Simulation summary

Within PBEsol, V2GaN (space group P63/mmc) (remark: doubtful: it includes the strain energy of another functional's geometry) is found to have an energy of formation of -0.87 eV/atom.